Within r²SCAN, a BaMgGaSn₂(100) slab [I4̄m2, tetragonal] (9.4 Å slab) is found to have a WF of 3.2 eV.

an AuAgSb(110) slab [F4̄3m, cubic] (4.5 Å slab) was studied in GGA-PBEsol (remark: doubtful), where its WF equals 4.8 eV.

Within GGA-PBEsol, the (001) surface of MgNi4As2 [P42/mnm] (3.7 Å film) is found to have a WF of 4.5 eV.

a Ti₃Ir₂Pd(110) slab [P4/mmm, tetragonal] (8.1 Å slab) was studied in r²SCAN, where its WF equals 4.1 eV.

Within GGA-PBEsol, the (010) surface of AgCuAl [P21/m] (6.6 Å film) (remark: doubtful) is found to have a WF of 4.6 eV.

Within r²SCAN, a SrCu₄Sn₂(101) slab [I4/mcm, tetragonal] (11.2 Å slab) is found to have a WF of 3.9 eV.

Within HSE06+D3(BJ), a 2D sheet of Hf₂TaS₅Te [Cm, monoclinic] (2L) (remark: doubtful) is found to have a WF of 4.8 eV.

The (001) surface of Sc2TaNbGe2 [P-4m2] (7.4 Å film) was studied in GGA-PBEsol, where its WF equals 2.6 eV.

a SrScPt₂Ga₂(112̄0) slab [P3̄m1, trigonal] (8.8 Å slab) was studied in GGA-PBEsol, where its WF equals 3.7 eV.

Within r²SCAN, Ni incorporated on the Rh sublattice in a sheet of RhSbS₃ (substituted fraction x = 1/8) is found to have a WF of 5.4 eV.

Within WC, a film with its surfaces parallel to the (100) planes of TaV₅C₄ (~12 Å thick, indexed on the ordered crystal's axes, outermost V replaced by W) is found to have a WF of 4.5 eV.

an Au₄CuGa(010) slab [Cmmm, orthorhombic] (21.7 Å slab) was studied in HSE (remark: doubtful), where its WF equals 4.8 eV.

an YPd₃Au₄(100) slab [I4/mmm, tetragonal] (8.1 Å slab) was studied in HSE, where its WF equals 4.5 eV.

Within HSE, a (100) film of BaFeSi3 (about 8 Å thick (on the ordered crystal's own axes), with Cu for the outermost Fe) is found to have a WF of 3.3 eV.

Within HSE, a Mg₄YAg(001) slab [Pmma, orthorhombic] (7.6 Å slab) is found to have a WF of 3.5 eV.

A 2D sheet of Hf₃S₂SeTe₃ [P31m, trigonal] (3L) was studied in TM (remark: doubtful), where its WF equals 4.7 eV.